{"compound": "aqueous-phase Si–N bond cleavage by H2O in the silicon nitride model cluster Si(NHSiH3)3-NH2", "system": "3 additional explicit water molecules, pure water, associative mechanism", "method": "LC-ωPBE-D3(BJ)/SMD//B3LYP-D4", "remark": "this method missed its lab check; ωB97M-V's Si-N barriers are far below those from measured etch rates", "Gibbs free energy barrier at 25 °C (largest rise from the reactants or any preceding minimum) [kJ/mol]": 85.3, "log₁₀(k_TST/s⁻¹) per bond (pure H₂O, 25 °C)": -2.2}